Computed values

1. TaVSn₂S₈, free-standing 2D crystal: WC (remark: doubtful: it includes the strain energy of another functional's geometry) mixing energy relative to isostructural VSnS₄ and TaSnS₄ sheets -11.79 meV atom⁻¹